compound; symmetry; method; result
C9H6N6; P-1; r2SCAN+rVV10; "second-order elastic constant C24 1.1 GPa; second-order elastic constant C25 1.7 GPa; second-order elastic constant C26 6.7 GPa; second-order elastic constant C34 -1.6 GPa; second-order elastic constant C35 -3.2 GPa; second-order elastic constant C36 2.0 GPa"
Sr₂PtZn; P2₁/m; r²SCAN; second-order elastic constant C46 -0.2 GPa